Computed values

ordered CsLiCd₀.₅Hg₀.₅Se₂ (space group C222) | DFT (PBEsol) (remark: doubtful) | average electronic part of the relative permittivity: 5.962 | long-wavelength index of refraction (isotropic average): 2.442
(100)-oriented Au₂InSb surface (space group Pmmn), film 6.6 angstroms in thickness | DFT-LDA | WF: 4.70 eV
LaY2In9 (space group P4/mmm), Sc substituting for Y, 1 in 4 | DFT (PBEsol) | density of states within about 0.4 eV of the Fermi energy: 0.446 states/eV per atom
Hf5Ga2Sb (space group Fmmm), neutral Hf interstitial, 32-atom cell | HSE06 hybrid DFT | density of states within about 0.4 eV of the Fermi energy: 0.631 states/eV per atom
Rb2KAu3Bi2 (space group R-3m), Te substituting for Bi, 1 in 8 | MVS (remark: doubtful) | total magnetic moment per cell: 0.247 μB | maximum local spin moment: 0.020 μB
(100)-oriented Fe₂BaSi₂ surface (space group I4/mmm), film 8.1 angstroms in thickness | DFT (PBEsol) | density of states within about 0.2 eV of the Fermi energy: 0.729 states/eV per atom | spin polarization near the Fermi level: -30.16 % | maximum local spin moment: 1.663 μB
GaIn₂Mg₆ (space group P6̄2m) | DFT (PBEsol) (remark: doubtful) | density of states within about 0.4 eV of the Fermi energy: 0.326 states/eV per atom
AuPt₂Ba₆ (space group P3̄1m), neutral platinum vacancy defect, supercell of 27 atoms | HSE03 | density of states within about 0.4 eV of the Fermi energy: 0.685 states/eV per atom
InSc₂YN₄ (space group P2/m), neutral nitrogen vacancy defect (next to 2 In, 3 Sc and 1 Y), supercell of 32 atoms | r2SCAN meta-GGA | calculated largest gap near EF: 0.730 eV | calculated HOMO-LUMO gap: 0.000 eV
BaCuSn (space group P-6m2), Ni substituting for Cu, 1 in 8 | DFT (PBEsol) | a: 4.443 angstrom | c-axis length: 5.047 angstrom | mean distance between the dopant and its 3 nearest neighbours: 2.505 angstrom | ΔV/V (per-atom volumes): -0.606 %
ordered Mg₀.₅Cd₀.₅S₀.₂₅Te₀.₇₅ (space group P1), substitutional bismuth on the tellurium site (next to 3 Cd and 1 Mg), 1 out of 12 | mBJ | calculated largest gap near EF: 0.982 eV | calculated HOMO-LUMO gap: 0.597 eV
FeSr₂O₃Br (space group P4/nmm) | BEEF-vdW | density of states within about 0.4 eV of the Fermi energy: 0.341 states/eV per atom | maximum local spin moment: 3.673 μB
Hf3Ti2C2N3 (space group Imm2), (010) surface, 6.7 Å film | DFT (PBEsol) | WF: 2.96 eV
CuMgP (space group F4̄3m) | DD-r2SCANH | calculated largest gap near EF: 1.543 eV | calculated HOMO-LUMO gap: 1.543 eV
Zn₃Au₉La (space group P1̄), neutral gold vacancy defect (12-fold site), 26-atom cell, μi = μi(pure element) | r2SCAN meta-GGA | formation energy: 0.59 eV
(101̄0)-oriented In₃Pt₂La₃ surface (space group P6̄2m), film 6.7 angstroms in thickness | optPBE-vdW (remark: doubtful) | density of states within about 0.2 eV of the Fermi energy: 0.858 states/eV per atom